DFT results

hexagonal ordered Na0.5Li0.5Se (space group P63/mmc); PBE+D4; hole eff. mass (directional harmonic avg.) 0.652 m_0
4H-SiC, (0001) in-plane biaxial strain of -0.75%; HSE06@PBE; calculated smallest valence-to-conduction band gap at the same k-point 4.390 eV [measured: unstrained SiC (3C, F-43m): smallest direct gap 6.0 eV (298 K)]
theta-Al2O3, biaxially strained by +1.6% in the (001) plane, cell otherwise fixed; SCAN; calculated bandgap 5.10 eV [measured: unstrained Al2O3 (θ, C2/m): band gap 7.4 eV]
rhombohedral ordered Sc0.5In0.5N (space group R-3m); GGA-PBE; hole eff. mass (directional harmonic avg.) 0.419 m_0